Computed values

compound & space group & theory & result \\
\hline
yttrium scandium aluminum nitride (YScAlN$_3$) & P3m1, no. 156 & PET-MAD-S 1.6 (machine-learned potential) & shear modulus (VRH average) 120.9 GPa; Hill-averaged Young's modulus 298.9 GPa; elastic stiffness coefficient c$_{11}$ 355.3 GPa; elastic stiffness coefficient c$_{12}$ 124.3 GPa; elastic stiffness coefficient c$_{13}$ 79.07 GPa; elastic stiffness coefficient c$_{33}$ 422.2 GPa \\
ordered Mg$_3$Sb$_{1.5}$As$_{0.5}$ & Cm, no. 8 & PET-OMAD-S (machine-learned potential) & shear modulus (VRH average) 15.90 GPa; Hill-averaged Young's modulus 42.58 GPa; maximum zone-centre phonon frequency ω$_{max}$ of the modelled cell 297.9 cm-1; mixing enthalpy with respect to P-3m1 Mg$_3$Sb$_2$ and P-3m1 Mg$_3$As$_2$ 13.18 meV per atom; Poisson's ratio (Hill) 0.339; longitudinal sound velocity v$_l$ (polycrystalline) 4.058 km/s \\